Calculated properties

Ba₇Cu₃ (P6₃mc, hexagonal) by r²SCAN -> formation energy 0.05 eV atom⁻¹
NaAs₂S₃ (Cm, monoclinic) by r2SCAN+rVV10 -> formation energy -0.42 eV atom⁻¹
CaCu₂Sn (P6₃/mmc, hexagonal) by r²SCAN -> formation energy -0.26 eV atom⁻¹
Ba₂FeSe₃ (Pnma, orthorhombic) by r2SCAN+rVV10 -> formation energy -1.72 eV atom⁻¹
Rb₄Mg₃Cl₁₀ (I4/mmm, tetragonal) by r2SCAN+rVV10 -> formation energy -2.31 eV atom⁻¹
C14H24Br3CoN4 (P-1) by r2SCAN+rVV10 -> formation energy -0.18 eV atom⁻¹
Cs₂IrBr₂F₄ (I4/mmm, tetragonal) by r2SCAN+rVV10 -> formation energy -2.02 eV atom⁻¹
CuMnGaS4 (P4122) by r²SCAN -> formation energy -0.71 eV atom⁻¹
Ti₃Ge (Cmcm, orthorhombic) by r²SCAN -> formation energy -0.46 eV atom⁻¹
Sb₂XeF₁₆ (P1̄, triclinic) by r2SCAN+rVV10 -> formation energy -1.86 eV atom⁻¹
BaPuS₃ (Pnma, orthorhombic) by r2SCAN+rVV10 -> formation energy -2.11 eV atom⁻¹
Ag₆OsF₁₂ (R3̄, rhombohedral) by r²SCAN -> formation energy -1.46 eV atom⁻¹
Tl2AgSbBr6 (P21/c) by r2SCAN+rVV10 -> formation energy -0.75 eV atom⁻¹
ScRhPdAl (F4̄3m, cubic) by r²SCAN -> formation energy -1.02 eV atom⁻¹
Ca2OsO6 (P42/mnm) by r²SCAN -> formation energy -2.06 eV atom⁻¹
FeIr4Zn2Ge (P4/mmm) by r²SCAN -> formation energy -0.26 eV atom⁻¹
NaBa₃Y₃Si₆O₂₀ (Ama2, orthorhombic) by r²SCAN -> formation energy -3.34 eV atom⁻¹
Ca₂PdSnO₆ (P2₁/c, monoclinic) by r²SCAN -> formation energy -2.06 eV atom⁻¹
Hf4MnRh3 (P4/mmm) by r²SCAN -> formation energy -0.70 eV atom⁻¹
BaNb₅O₁₃ (Pbcm, orthorhombic) by r²SCAN -> formation energy -2.99 eV atom⁻¹
Zr2MnRu (P4/mmm) by r²SCAN -> formation energy -0.33 eV atom⁻¹
Mg₆Rh₅Ir (Immm, orthorhombic) by r²SCAN -> formation energy -0.44 eV atom⁻¹
NbRh₄Pt₂ (P1, triclinic) by r²SCAN -> formation energy -0.33 eV atom⁻¹
Bi₄MgO₈ (P1̄, triclinic) by r²SCAN -> formation energy -1.38 eV atom⁻¹
La₃Pd₄Pt₂Si₆ (P4mm, tetragonal) by r²SCAN -> formation energy -1.05 eV atom⁻¹
SrAl₂Ge₂ (Pnma, orthorhombic) by r²SCAN -> formation energy -0.45 eV atom⁻¹
ScMn6GaSn5 (P-6m2) by r²SCAN -> formation energy -0.18 eV atom⁻¹
Li₂Tl₂US₄ (C2/m, monoclinic) by r²SCAN -> formation energy -1.27 eV atom⁻¹
Ti₆CSb₂ (I4/mmm, tetragonal) by r²SCAN -> formation energy -0.55 eV atom⁻¹
BaMg₄In₈ (I4/mmm, tetragonal) by r²SCAN -> formation energy -0.24 eV atom⁻¹
Ca6Pt5Ag (Cmmm) by r²SCAN -> formation energy -0.85 eV atom⁻¹
Hf₂Ru₅B₄ (Pbam, orthorhombic) by r²SCAN -> formation energy -0.62 eV atom⁻¹